DFT results

compound, symmetry, system, method, remark, result
F/AlN(0001) at θ = 0.75 F per surface Al, -, "C atom (bonded to 2 H, C and Zn, and to Al of the surface; C-C 1.55 Å, C-Zn 1.98 Å, C-surface Al 2.27 Å) of intact adsorbed ZnEt2, coverage 1.00 per nm²", r2SCAN ΔSCF on r2SCAN+rVV10 geometries, "its lab check passed, but had no case like this; the slab has an unscreened polarization field; the slab's own field lowers the top's lines by roughly 0.55 eV against the substrate's; at best metastable, as a reacted form is lower; a bond of the surface opens", "core-level C 1s binding energy (from the vacuum level of the adsorbate-free surface, calibrated to one measured line) 290.98 eV"
gas-phase dissociation Zr(GeH3)(NMe2)3 → Zr(NMe2)3 + GeH3, -, -, PBE0-D3(BJ)//ωB97X-D3(BJ), not checked against measurements, bond dissociation energy at 0 K 2.88 eV
bare (111) face of Cu2O, -, "Mo atom (bonded to 6 C, and to 2 Cu of the surface) of intact adsorbed Mo(CO)6, coverage 0.81 per nm²", HSE06 ΔSCF on r2SCAN+rVV10 geometries, "not checked against measurements; another termination may be more stable; the surface is metastable, as it has a lower form; partly dissociated, with a bond stretched by over 18%; includes a rearrangement of the slab; a bond of the surface opens; less sure, as electrons probably drifted into a level that the hole pulls down; less sure for a transition metal in a compound", core-level Mo 3d5/2 binding-energy shift (relative to Mo bonded to 6 C in gaseous hexacarbonylmolybdenum) -0.73 eV
amorphous oxide with a metal composition of In:Ga:Zn = 1:1:4, -, "In atom (bonded to 5 O; 3.97 Å from the defect) at an O vacancy holding one H (charge -1; as H on metal; the missing O was bonded to 1 In, 1 Ga and 2 Zn; nearest metals Ga at 1.9 Å, Zn at 2.1 Å, In at 2.4 Å, Zn at 2.6 Å and In at 3.3 Å)", HSE06 on r2SCAN geometries, "such values missed their lab check, which had only other elements; a learned potential made the glass; it may ionize in a larger cell; metals trap two of the electrons, and in HSE06 such forms are almost never as stable as charge +1", quadrupole coupling C_Q of ¹¹⁵In 73 MHz
BN, F-43m, "Si on B's site next to a vacancy of N, charge 0, spin 1, about C3v symmetry, nucleus: N with 3 B at 1.55 to 1.57 Å and 1 Si at 1.85 Å, 1.85 Å from the atom with the most spin, mean of 3 alike", HSE06, -, principal ¹⁴N hyperfine value (smallest in size) 5.38 MHz; principal ¹⁴N hyperfine value (middle in size) 5.50 MHz; principal ¹⁴N hyperfine value (largest in size) 8.49 MHz; core-polarization part of the isotropic ¹⁴N hyperfine coupling -0.83 MHz
cubic BN (F-43m) with Sn on 6.25% of the B sites (5.3×10²¹ cm⁻³), -, "periodic array of neutral dopants, at the undoped r2SCAN lattice, no spin-orbit coupling", TASK on r2SCAN geometries, not checked against measurements, spectral weight kept by the unfolded band (at the Fermi surface) 69 %; share of the band on Sn (at the Fermi surface) 19 %; share of the band on the replaced atom before doping (at the Fermi surface) 4.1 %
CH3CH(CH3)NH adsorbed on Ni/Si-terminated NiSi(010) (axes b < a < c), -, -, optB88-vdW//rev-vdW-DF2, the same calculation in rev-vdW-DF2 missed its lab check, "formation energy (against CH4(g), NH3(g) and H2(g)) 0.62 eV"
Ru_Si substitutional defect at the (114) symmetric [1-10]-tilt grain boundary in C11b MoSi2, -, one solute atom per 0.81 nm², RPBE, not checked against measurements; the fracture surfaces are metastable, Rice-Wang change in the work of separation per solute atom (negative if embrittling) (solute at its most stable site on either fracture surface) 1.22 eV
alpha-Al2O3, R-3c, "Y on Al's site next to a vacancy of O, net spin 1 μB at charge -1 and 0 μB at charge -2", DD-r2SCAN, the spin is unsure; a lower electronic state was found; such values missed their lab check, vertical photoionization energy (electron release from charge -2) 2.32 eV; vertical emission energy if radiative (hole capture at charge -2) 7.83 eV
monoclinic zirconia, "P21/c, no. 14", "Pd at the Zr position (Pd_Zr), charge +1, spin 1/2, about C1 symmetry, nucleus: O with 3 Zr at 2.05 to 2.21 Å, 2.76 Å from the atom with the most spin", HSE06, "a lower, rearranged state exists; the sign means little, as η is near 1", quadrupole coupling eQVzz/h of ¹⁷O 1.19 MHz; field-gradient asymmetry η 0.99
RuO4 adsorbed on bare Pd(111), -, "coverage 0.95 per nm², intact", rev-vdW-DF2, -, shortest bond from adsorbate O to surface Pd 2.05 Å
m-HfO2(-111) surface without adsorbates, -, "band of the antisymmetric Mo-F stretch of F bonded to Mo (one mode per cell) at the reacting site after the step MoF6 → MoF5* + F*, 1.3 nm² cell", rev-vdW-DF2, "such values missed their lab check in r2SCAN+rVV10; other bonds also changed, which the equation doesn't show; the product may have lower forms", harmonic wavenumber 613 cm-1
silicon-I, -, "As–Cl complex (As_Si–Cl_i), net spin 1 μB at charge +1 and 0 μB at charge 0, in a metastable form at charge +1", DD-r2SCAN, "it has rearranged away from the named sites; one charge is never the lowest (negative U); such barriers missed their lab check, and real ones can be far lower", Marcus capture barrier (electron capture at charge +1) 0.39 eV; classical capture barrier from the configuration-coordinate curves (hole capture at charge 0) 0.01 eV; Marcus capture barrier (hole capture at charge 0) 0.01 eV
p(2×2) buckled-dimer reconstruction of clean Ge(100), -, "band of the symmetric C-H stretch of CH3 bonded to N (5 modes per cell) at the reacting site after the step Hf(NMe2)4 → Hf(NMe2)3* + NMe2*, 1.3 nm² cell", PBEsol, not checked against measurements; another conformer than in r2SCAN+rVV10; the product may have lower forms, "infrared intensity (per cell, field normal to the surface) 87 km/mol"
"(0001) surface of ruthenium, initially bare, with 1.3 oxygen atoms added per square nanometer", -, "recoil ejection of O from the surface, kick along the outward normal to the O atom, which has 3 O-Ru bonds to the surface and is outermost, 0.76 nm² cell at 0 K, one trajectory after a recoil of 6.549 eV", r2SCAN molecular dynamics, -, gain in potential energy (at 6.28 fs) 1.42 eV; gain in potential energy (at 14.01 fs) 3.78 eV; gain in potential energy (at 25.23 fs) 5.09 eV; gain in potential energy (at 38.55 fs) 5.56 eV; gain in potential energy (at 59.55 fs) 5.81 eV
amorphous oxide with a metal composition of In:Ga:Zn = 1:3:2, -, "Zn atom (bonded to 4 O; 2.23 Å from the defect) at an O vacancy (charge +2; the missing O was bonded to 2 In, 1 Ga and 1 Zn; nearest metals Zn at 2.2 Å, In at 2.3 Å, In at 2.3 Å, Ga at 2.9 Å and Ga at 3.2 Å)", r2SCAN, such values missed their lab check; a learned potential made the glass, quadrupole coupling C_Q of ⁶⁷Zn -21.6 MHz; field-gradient asymmetry η 0.28